First-principles data

Compound; Symmetry; Case; Theory; Magnetic moment [μB/atom]
(11-20)-oriented Ru₅Co₃ surface; P3m1, No. 156; 5.3 Å thin film; PBEsol; 0.6